Simulation summary

## In0.625Al0.25Ga0.125As0.4375Sb0.5625/InAs0.875Sb0.125 on In0.875Al0.125As(001)
HSE06 + SOC results
electron barrier from the first layer into the second: -0.630 eV
hole barrier from the first layer into the second: 0.196 eV
calculated first layer's gap: 0.572 eV
calculated second layer's gap: 0.138 eV

## In0.1875Al0.25Ga0.5625As/GaAs1−xPx (x = 0.125) heterojunction, (001) orientation, at the in-plane lattice constant of GaAs
HSE06 + SOC results
electron barrier from the first layer into the second: 0.000495 eV
hole barrier from the first layer into the second: -0.0288 eV
calculated first layer's gap: 1.43 eV
calculated second layer's gap: 1.40 eV

## AlN/In0.25Ga0.75N on GaN(0001)
HSE06 + SOC results
electron barrier from the first layer into the second: -2.02 eV
calculated first layer's gap: 5.08 eV
calculated second layer's gap: 2.30 eV

## Si0.5Ge0.5/Si0.03125Ge0.96875 on Si0.5Ge0.5(001)
HSE06 + SOC results
electron barrier from the first layer into the second: 0.243 eV
hole barrier from the first layer into the second: -0.492 eV
calculated first layer's gap: 0.968 eV
calculated second layer's gap: 0.719 eV

## ZnxCd1−xSe (x = 0.375)/ZnxCd1−xTe (x = 0.5625) heterojunction, (001) orientation, at the in-plane lattice constant of GaSb
HSE06 + SOC results
electron barrier from the first layer into the second: 0.866 eV
hole barrier from the first layer into the second: -0.771 eV
calculated first layer's gap: 1.49 eV
calculated second layer's gap: 1.58 eV

## In0.25Al0.75P/GaAs0.625Sb0.375 on GaAs(001)
HSE06 + SOC results
electron barrier from the first layer into the second: 0.196 eV
hole barrier from the first layer into the second: -1.39 eV
calculated first layer's gap: 2.05 eV
calculated second layer's gap: 0.859 eV

## InxAl1−xSb (x = 0.25)/InAs heterojunction, (001) orientation, at the in-plane lattice constant of AlAs0.1875Sb0.8125
HSE06 + SOC results
electron barrier from the first layer into the second: -1.33 eV
hole barrier from the first layer into the second: 0.433 eV
calculated first layer's gap: 1.20 eV
calculated second layer's gap: 0.307 eV

## GaAs/AlAs on GaAs0.8125P0.1875(001)
HSE06 + SOC results
electron barrier from the first layer into the second: -0.0341 eV
hole barrier from the first layer into the second: 0.596 eV
calculated first layer's gap: 1.35 eV
calculated second layer's gap: 1.91 eV
expt.: the interface of GaAs with AlAs: conduction band offset = 0.29 eV (AlAs's edge is the higher, 300 K), valence band offset = 0.42 eV (in size)

## Sr0.5Pb0.5Zr0.75Hf0.25O3/KTa0.5Nb0.5O3 on KTa0.5Nb0.5O3(001)
a dielectric-dependent hybrid + SOC results
remark: this method failed a lab check: barrier for electrons
electron barrier from the first layer into the second: -1.59 eV

## InxGa1−xSb (x = 0.125)/AlxGa1−xSb (x = 0.9375) heterojunction, (001) orientation, at the in-plane lattice constant of InAs
HSE06 + SOC results
electron barrier from the first layer into the second: 0.459 eV
hole barrier from the first layer into the second: 0.460 eV
calculated first layer's gap: 0.468 eV
calculated second layer's gap: 1.39 eV

## GaSb/In0.6875Al0.125Ga0.1875As0.6875Sb0.3125 heterojunction, (001) orientation, at the in-plane lattice constant of GaSb
HSE06 + SOC results
electron barrier from the first layer into the second: -0.590 eV
hole barrier from the first layer into the second: 0.357 eV
calculated first layer's gap: 0.589 eV
calculated second layer's gap: 0.356 eV

## In0.1875Ga0.8125As0.375Sb0.625/Al0.25Ga0.75Sb on GaSb(001)
HSE06 + SOC results
electron barrier from the first layer into the second: 0.605 eV
hole barrier from the first layer into the second: 0.00218 eV
calculated first layer's gap: 0.272 eV
calculated second layer's gap: 0.880 eV

## In0.0625Al0.1875Ga0.75P/Al0.125Ga0.875P0.75Sb0.25 heterojunction, (001) orientation, at the in-plane lattice constant of GaAs
HSE06 + SOC results
electron barrier from the first layer into the second: 0.188 eV
hole barrier from the first layer into the second: -0.444 eV
calculated first layer's gap: 1.75 eV
calculated second layer's gap: 1.50 eV

## β-(InxGa1−x)2O3 (x = 0.25)/β-Al0.25In0.25Ga1.5O3 heterojunction, (001) orientation, at the in-plane lattice constant of β-In0.5Ga1.5O3
a dielectric-dependent hybrid + SOC results
electron barrier from the first layer into the second: 0.201 eV
calculated first layer's gap: 4.40 eV
calculated second layer's gap: 4.61 eV

## InAs1−xSbx (x = 0.875)/InSb heterojunction, (110) orientation, at the in-plane lattice constant of In0.625Ga0.375Sb
HSE06 + SOC results
remark: a layer has next to no gap
electron barrier from the first layer into the second: 0.211 eV

## AlAs1−xPx (x = 0.125)/AlxGa1−xAs (x = 0.6875) heterojunction, (001) orientation, at the in-plane lattice constant of GaAs
HSE06 + SOC results
electron barrier from the first layer into the second: 0.219 eV
hole barrier from the first layer into the second: -0.238 eV
calculated first layer's gap: 1.97 eV
calculated second layer's gap: 1.95 eV

## ZnxCd1−xSe (x = 0.125)/CdxMg1−xSe (x = 0.3125) heterojunction, (110) orientation, at the in-plane lattice constant of GaSb
HSE06 + SOC results
electron barrier from the first layer into the second: 0.690 eV
hole barrier from the first layer into the second: 0.435 eV
calculated first layer's gap: 1.40 eV
calculated second layer's gap: 2.52 eV

## β-AlInxGa1−xO3 (x = 0.25)/β-(InxGa1−x)2O3 (x = 0.125) heterojunction, (010) orientation, at the in-plane lattice constant of β-AlIn0.25Ga0.75O3
a dielectric-dependent hybrid + SOC results
electron barrier from the first layer into the second: -0.878 eV
calculated first layer's gap: 5.80 eV
calculated second layer's gap: 4.87 eV

## LaGaO3/La0.5Y0.5Al0.25Sc0.75O3 heterojunction, (001) orientation, at the in-plane lattice constant of SrTiO3
a dielectric-dependent hybrid + SOC results
remark: this method failed a lab check: barrier for electrons
electron barrier from the first layer into the second: 0.768 eV

## Si1−xGex (x = 0.1875)/Si1−xSnx (x = 0.09375) heterojunction, (110) orientation, at the in-plane lattice constant of Si0.8125Ge0.1875
HSE06 + SOC results
electron barrier from the first layer into the second: -0.151 eV
hole barrier from the first layer into the second: -0.212 eV
calculated first layer's gap: 1.05 eV

## YScO3/Y0.5Bi0.5ScO3 on Y0.5Bi0.5ScO3(001)
a dielectric-dependent hybrid + SOC results
remark: this method failed a lab check: barrier for electrons
electron barrier from the first layer into the second: -1.55 eV

## MgS1−xSex (x = 0.5625)/MgS0.5Se0.375Te0.125 heterojunction, (001) orientation, at the in-plane lattice constant of MgS
HSE06 + SOC results
electron barrier from the first layer into the second: 0.0132 eV
hole barrier from the first layer into the second: -0.880 eV
calculated first layer's gap: 3.72 eV
calculated second layer's gap: 2.85 eV

## KxAg1−xNbO3 (x = 0.5)/KNbxSb1−xO3 (x = 0.25) heterojunction, (001) orientation, at the in-plane lattice constant of SrTiO3
a dielectric-dependent hybrid + SOC results
remark: this method failed a lab check: barrier for electrons
electron barrier from the first layer into the second: 0.0621 eV

## GaAs1−xSbx (x = 0.375)/In0.5625Al0.25Ga0.1875As heterojunction, (001) orientation, at the in-plane lattice constant of InP
HSE06 + SOC results
electron barrier from the first layer into the second: -0.146 eV
hole barrier from the first layer into the second: 0.491 eV
calculated first layer's gap: 0.637 eV
calculated second layer's gap: 0.981 eV